the magnesium mercury zinc telluride MgHg2Zn2Te5 (R3m, No. 160) was studied in MS0 (remark: doubtful: it includes the strain energy of another functional's geometry), where its formation energy equals -0.4 eV per atom.
Within DFT (PBEsol), B19 RhMo (1 0 0) (Pmma, No. 51) (8.8 Å thick film) is found to have a mean distance to the nearest neighbour of 2.573 Å, a distance between the film's outermost nuclei of 6.528 Å and a shortest distance between two atoms of 2.548 Å.
Within r²SCAN50, Ti2Cl3Br3 (P-62m, No. 189) is found to have a theoretical gap between filled and empty levels of 3.735 eV.
Zr3SnO8 (Immm) was studied in hybrid DFT (HSE06), where its formation energy equals -3.1 eV per atom.